DFT results

r2SCAN gives La5InGa4 (P4/mmm) a L* of 83, a colour parameter a* of -4, a CIELAB b* of 1 and a chroma C* of 4.
r2SCAN predicts that Yb4Ni6Al23 (C2/m) has a L* of 80, a colour parameter a* of 1, a CIELAB b* of -1 and a chroma C* of 2.
r2SCAN gives AlAuNb4 (No. 65) a L* of 79, a colour parameter a* of 4, a CIELAB b* of 3 and a chroma C* of 5.
r2SCAN predicts that Tl6SeO12 (No. 148) has a L* of 52, a colour parameter a* of 1, a CIELAB b* of 0.00 and a chroma C* of 1.
r2SCAN gives RuMg3Er2 (No. 123) a L* of 85, a colour parameter a* of 1, a CIELAB b* of 1 and a chroma C* of 2.
r²SCAN+rVV10 gives Ag5PTe6 (C2/m) a L* of 80, a colour parameter a* of 1, a CIELAB b* of -1 and a chroma C* of 1.
r2SCAN predicts that ZnCuPdNi (No. 216) has a L* of 83, a colour parameter a* of 0.00, a CIELAB b* of 5 and a chroma C* of 5.
r2SCAN predicts that Mg2NbB6 (P6/mmm) has a L* of 71, a colour parameter a* of 0.00, a CIELAB b* of 1 and a chroma C* of 1.
r2SCAN gives AlPt5Sc (No. 123) a L* of 80, a colour parameter a* of 0.00, a CIELAB b* of -7 and a chroma C* of 7.
r2SCAN predicts that Al4NiHf (No. 63) has a L* of 82, a colour parameter a* of -1, a CIELAB b* of 0.00 and a chroma C* of 1.
r2SCAN predicts that Pt4SnGe (C2/c) has a L* of 80, a colour parameter a* of -1, a CIELAB b* of 4 and a chroma C* of 4.
r2SCAN predicts that CaNiZn (Imma) has a L* of 80, a colour parameter a* of 0.00, a CIELAB b* of 1 and a chroma C* of 1.